Calculated properties

| formula | symmetry | theory | result |
|---|---|---|---|
| AgNiGaF6 | P-31c | r2SCAN+U and HSE06 | high-frequency dielectric constant ε∞ 2.26; vibrational part of the static dielectric constant 3.18; RI 1.50; birefringence δ 0.033; electronic zero-frequency reflectivity R(0) 0.040; electronic contribution to the polarizability 8.57 Å³ per formula unit |
| CdSnF6 | R-3 | DFT (r2SCAN) | phonon cutoff frequency 631 cm-1; highest zone-centre LO frequency 628 cm-1; ⟨ωph⟩ 264 cm-1; TD derived from the average phonon frequency 507 K; maximum phonon gap 134 cm-1; E_ZPE 49.1 meV atom⁻¹ |